{"formula": "Ge₂MoO₆", "sg": "C2/c, #15", "xc": "r2SCAN+U", "electron effective mass in a direction tilted 16 degrees from the c axis [m_e]": 2.6, "effective electron mass in the b direction [m_e]": 5.0, "effective mass of electrons at an angle of 16° to the normal of the (100) plane [m_e]": 6.8}
{"formula": "C7H9FN2O2", "sg": "P-1", "xc": "r2SCAN+rVV10", "electron effective mass at 16° from the a axis [m_e]": 1.4, "electron effective mass m_e* at 9° to [11̄1] [m_e]": 3.4, "electron effective mass m_e* at 9° to [11̄1̄] [m_e]": 14}
{"formula": "Br₂CEu₂N₂", "sg": "C2/m, #12", "xc": "r²SCAN", "effective electron mass in the b direction [m_e]": 0.81, "effective electron mass at 15° to the ab-plane normal [m_e]": 1.4, "electron effective mass at 15° from the a axis [m_e]": 2.5}
{"formula": "cesium copper indium chloride (CsCuInCl₆)", "sg": "C2, #5", "xc": "r2SCAN+rVV10", "electron effective mass m_e* at 4° to [101] [m_e]": 7.1, "effective electron mass in the b direction [m_e]": 8.4, "electron effective mass m_e* at 4° to [101̄] [m_e]": 31}
{"formula": "sodium silver yttrium fluoride (Na₂AgYF₆)", "sg": "P2₁/c, #14", "xc": "r²SCAN", "effective electron mass in the b direction [m_e]": 0.61, "electron effective mass at 2° from the a axis [m_e]": 0.65, "effective electron mass at 2° to the ab-plane normal [m_e]": 0.73}
{"formula": "As₂Cl₉KRb₂", "sg": "P321, #150", "xc": "r2SCAN+rVV10", "electron eff. mass (ab plane) [m_e]": 0.56, "conduction-band effective mass along c [m_e]": 0.52}
{"formula": "Br₇Sb₃Se", "sg": "P3m1, #156", "xc": "r2SCAN+rVV10", "electron eff. mass (ab plane) [m_e]": 0.31, "conduction-band effective mass along c [m_e]": 3.7}
{"formula": "In2Se5", "sg": "Cc", "xc": "r2SCAN+rVV10", "effective electron mass in the b direction [m_e]": 0.22, "electron effective mass m_e* at 12° to [101̄] [m_e]": 0.41, "effective mass of electrons at an angle of 30° to the normal of the (100) plane [m_e]": 0.61}
{"formula": "thallium silver tin fluoride (TlAgSnF₆)", "sg": "P312, #149", "xc": "r²SCAN", "electron eff. mass (ab plane) [m_e]": 0.66, "conduction-band effective mass along c [m_e]": 0.77}
{"formula": "ZnRe2O8", "sg": "P-3m1", "xc": "r2SCAN+rVV10", "electron eff. mass (ab plane) [m_e]": 4.3, "conduction-band effective mass along c [m_e]": 4.0}
{"formula": "Al₂BaO₈Si₂", "sg": "P2₁/c, #14", "xc": "r²SCAN", "effective electron mass at 3° to the ab-plane normal [m_e]": 0.46, "effective electron mass in the b direction [m_e]": 0.49, "electron effective mass at 3° from the a axis [m_e]": 0.50}
{"formula": "FeO₈S₂", "sg": "P1, #1", "xc": "r2SCAN+U", "electron effective mass m_e* at 23° to [011̄] [m_e]": 8.9, "electron effective mass m_e* at 27° to [011] [m_e]": 16, "electron effective mass at 26° from the a axis [m_e]": 22}
{"formula": "NaCa2ScTe4", "sg": "P2/m", "xc": "r2SCAN+rVV10", "effective electron mass in the b direction [m_e]": 0.32, "electron effective mass along [101] [m_e]": 0.43, "electron effective mass along [101̄] [m_e]": 9.9}
{"formula": "Gd₂GeO₅", "sg": "C2/c, #15", "xc": "r²SCAN", "effective mass of electrons at an angle of 19° to the normal of the (100) plane [m_e]": 0.53, "effective electron mass in the b direction [m_e]": 0.58, "electron effective mass in a direction tilted 19 degrees from the c axis [m_e]": 0.64}
{"formula": "strontium tin sulfide (SrSnS₃)", "sg": "Pnma, #62", "xc": "r²SCAN", "effective electron mass in the b direction [m_e]": 0.33, "conduction-band effective mass along c [m_e]": 1.2, "electron effective mass along a [m_e]": 1.5}
{"formula": "NaO₃P-I", "xc": "r²SCAN", "effective electron mass in the b direction [m_e]": 0.52, "electron effective mass along a [m_e]": 0.55, "conduction-band effective mass along c [m_e]": 0.55}